First-principles data

compound & symmetry & system & method & isotropic ¹¹B hyperfine coupling a [MHz] & axial ¹¹B hyperfine coupling b (A∥ = a + 2b) [MHz] & quadrupole coupling eQVzz/h of ¹¹B [MHz] & net spin on the atom (in its Voronoi cell) [electrons] \\
\hline
cubic BN (boron nitride) & F-43m, No. 216 & Mg–vacancy complex (Mg_B–V_N), charge -1, spin 1/2, about Cs symmetry, nucleus: B with 3 N at 1.52 to 1.61 Å, 2.75 Å from the atom with the most spin, mean of 2 alike & DD-PBE0 on HSE06 geometries & 47.4 & 5.86 & -0.74 & 0.080 \\